crystal & space group & case & method & remark & ²⁷Al quadrupolar coupling constant [MHz] & site spin magnetisation (Voronoi-cell integration) [electrons] \\
\hline
α-Al2O3 & R-3c, #167 & Sb dopant on an Al site, charge -1, spin 1/2, about C3 symmetry, nucleus: Al with 6 O at 1.88 to 2.00 Å, 3.17 Å from the atom with the most spin & DD-PBE0 on HSE06 geometries & - & 2.63 & 0.025 \\
wurtzite AlN & P63mc & As on Al's site, charge +1, spin 1/2, about Cs symmetry, nucleus: Al with 4 N at 1.87 to 1.91 Å, 1.91 Å from the atom with the most spin & PBEsol on HSE06 geometries & this charge is never the stable one & 4.30 & 0.006 \\